formula, space group, system, functional, remark, result
CsRbGeF6, F-43m, -, HSE06@PBE, -, calculated band gap 8.25 eV
BiInSb2Te6, Imm2, "neutral Te vacancy (site 5 of 6), 30-atom cell, from the pure elements", SCAN, doubtful: it includes the strain energy of another functional's geometry, E_form 1.52 eV
In2AlP2As(11-20) surface, P3m1, film 8.3 angstroms in thickness, RPBE, doubtful: it includes the strain energy of another functional's geometry, specific surface energy 0.46 J/m²
Ti5SiN8, I-4, "V_Ti× defect (site 1 of 2), supercell size: 28 atoms", revPBE, doubtful, total magnetization of the cell 3.985 Bohr magnetons
VNbO4(010) surface, P21/c, film 9.4 angstroms in thickness, DFT-PBE, -, work function Φ 5.24 eV
Ge5SSeTe3, Cm, -, DFT-PBE, -, a-axis length 7.523 Å; unit-cell edge length b 4.100 Å; c 16.77 Å; D_calc 5.539 g cm⁻³; average nearest-neighbor distance 2.688 Å; β angle of the conventional unit cell 96.54 °
GeSi5N8, I-4, "Al_Si defect (site 2 of 2), Al doping level: 10%", DFT-r2SCAN, -, calculated largest energy gap near the Fermi level 3.836 eV; calculated energy gap between occupied and unoccupied states 0.000 eV
Zn5HgS4Se2, Cm, -, DFT-PBEsol, -, electron band mass 0.12 m0